{"compound": "monoclinic hafnium(IV) oxide", "space_group": "P2_1/c, No. 14", "system": "Y at the Hf position (YHf), charge 0, spin 1/2, about C1 symmetry, nucleus: O with 2 Hf at 1.99 to 2.10 Å and 1 Y at 2.16 Å, 2.9 Å from the atom with the most spin", "method": "DD-PBE0 on HSE06 geometries", "remark": "a lower, rearranged state exists", "a_iso(¹⁷O) [MHz]": -4.86, "b(¹⁷O) in A∥ = a + 2b [MHz]": -4.83, "oxygen-17 quadrupole coupling constant (QCC) [MHz]": -0.99, "site spin magnetisation (Voronoi-cell integration) [electrons]": 0.026}
{"compound": "alpha-quartz SiO2", "space_group": "P3221", "system": "interstitial Ag, charge +2, spin 1/2, about C2 symmetry, nucleus: O with 2 Si at 1.63 to 1.66 Å and 1 Ag at 2.50 Å, 2.5 Å from the atom with the most spin, mean of 2 alike", "method": "r2SCAN on HSE06 geometries", "remark": "in a test radical the isotropic part was over 25% off the all-electron value", "a_iso(¹⁷O) [MHz]": -15.5, "b(¹⁷O) in A∥ = a + 2b [MHz]": -5.36}